Formula, Space group, Theory, Result
Sc-Zn-In compound Sc11Zn4In9, Cmmm, DFT (r2SCAN), average Bader charge of Sc 1.35 e; average Bader charge of Zn -1.22 e; average Bader charge of In -1.11 e
PdAu3I8, C2/m, r²SCAN+rVV10, average Bader charge of Pd 0.18 e; average Bader charge of Au 0.13 e; average Bader charge of I -0.07 e
Zr2CoCuZn, P21/m, DFT (r2SCAN), average Bader charge of Zr 1.35 e; average Bader charge of Co -1.20 e; average Bader charge of Cu -1.15 e; average Bader charge of Zn -0.34 e
Na2Be2F7, C2/m, DFT (r2SCAN), average Bader charge of Na 0.92 e; average Bader charge of Be 1.78 e; average Bader charge of F -0.77 e
cesium beryllium chromium selenide (CsBeCrSe3), Cmcm, r²SCAN+rVV10, average Bader charge of Cs 0.80 e; average Bader charge of Be 1.63 e; average Bader charge of Cr 1.29 e; average Bader charge of Se -1.24 e
FrBaPSe4, P21/m, r²SCAN+rVV10, average Bader charge of Fr 0.82 e; average Bader charge of Ba 1.47 e; average Bader charge of P 0.54 e; average Bader charge of Se -0.71 e
rubidium potassium chromium fluoride (Rb2KCrF6), I4/m, r²SCAN+U, average Bader charge of Rb 0.91 e; average Bader charge of K 0.89 e; average Bader charge of Cr 2.04 e; average Bader charge of F -0.79 e
SrMo6Se8, R-3, DFT (r2SCAN), average Bader charge of Sr 1.56 e; average Bader charge of Mo 0.85 e; average Bader charge of Se -0.83 e
Bi2TeO5, P21/c, DFT (r2SCAN), average Bader charge of Bi 1.95 e; average Bader charge of Te 2.33 e; average Bader charge of O -1.25 e
Hf-Mn-Cu compound Hf3Mn2Cu, P4/mmm, DFT (r2SCAN), average Bader charge of Hf 1.01 e; average Bader charge of Mn -0.87 e; average Bader charge of Cu -1.27 e
calcium gold silicide (CaAuSi), P-6m2, DFT (r2SCAN), average Bader charge of Ca 1.46 e; average Bader charge of Au -1.43 e; average Bader charge of Si -0.04 e
BiSb3Te6, R3m, r²SCAN+rVV10, average Bader charge of Bi 0.75 e; average Bader charge of Sb 0.61 e; average Bader charge of Te -0.43 e
BaAgPuSe3, Cmcm, r²SCAN+rVV10, average Bader charge of Ag 0.13 e; average Bader charge of Ba 1.47 e; average Bader charge of Pu 1.71 e; average Bader charge of Se -1.10 e
Ag5Ga2Sn2, P-1, DFT (r2SCAN), average Bader charge of Ag -0.16 e; average Bader charge of Ga 0.16 e; average Bader charge of Sn 0.24 e
W-Co-Ir compound W2Co3Ir3, Pm, DFT (r2SCAN), average Bader charge of W 1.09 e; average Bader charge of Co 0.10 e; average Bader charge of Ir -0.82 e
La2RhPt4Sn3, P-4m2, DFT (r2SCAN), average Bader charge of La 1.60 e; average Bader charge of Rh -0.46 e; average Bader charge of Pt -1.05 e; average Bader charge of Sn 0.49 e